Calculated properties

Crystal, Space group, System, Functional, Result
monoclinic Ti2SiGe, P2/m, "(001) biaxial strain, ε = -1.5%", PBEsol, density of states N(E) averaged over approximately E_F ± 0.2 eV 0.562 states/eV per atom; strain energy per atom 5.815 meV/atom; average in-plane stress (tensile positive) -3.996 GPa
TiSnSe2Te2, -, atomically thin sheet, PBEsol, density of states N(E) averaged over approximately E_F ± 0.2 eV 0.421 states/eV per atom
PdO2, I41/amd, -, PBEsol, density of states N(E) averaged over approximately E_F ± 0.2 eV 0.563 states/eV per atom
trigonal MoTi2N3, P-3m1, -, PBE, density of states N(E) averaged over approximately E_F ± 0.2 eV 0.525 states/eV per atom; Voigt–Reuss–Hill shear modulus 145.8 GPa; VRH-averaged elastic modulus E 375.6 GPa; C11 477.0 GPa; C12 169.2 GPa; C13 232.4 GPa